Computed values

Compound & Case & Method & Remark & Result \\
\hline
clean (111) surface of copper & reaction [C6H6N]* + Ru(EtCp)2 → EtCp* + [C6H6N]Ru(EtCp) (Ru(EtCp)2 = bis(ethylcyclopentadienyl)ruthenium) at a full inhibitor layer of aniline (bound by aniline → C6H6N* + ½ H2; 5.4 per nm²), less one molecule per cell,, A = 1.48 nm² per cell & optB88-vdW//r2SCAN+rVV10 & not checked against measurements; a higher saddle may lie on the way; a surface atom is drawn up, over an unknown barrier; an inhibitor lifts off the surface, over an unknown barrier; from a constrained structure, not a true saddle; the products lie above the transition state & TS energy relative to separated reactants 2.70 eV \\
clean (0001) surface of ruthenium & reaction [C6H5N]H* + Ru(acac)3 → [C6H5N]Ru(acac)2* + Hacac (Ru(acac)3 = tris(acetylacetonato)ruthenium) at a full inhibitor layer of aniline (bound by aniline → C6H6N* + ½ H2; 1.9 per nm²), A = 1.57 nm² per cell & rev-vdW-DF2//r2SCAN+rVV10 & not checked against measurements; the top may be a constrained point on the way into the layer & TS energy relative to separated reactants -0.13 eV; E$_{TS}$ − E$_{IS}$, with the adsorbed state as initial state (IS) 0.75 eV \\